[r2SCAN+U] Cu4VO4 (copper vanadium oxide) (space group #15): E_f = -1.14 eV atom⁻¹
[r2SCAN+rVV10] intermetallic V3Tc3MnRu(01-15) slab (space group #160): surface energy γ = 3.46 J/m2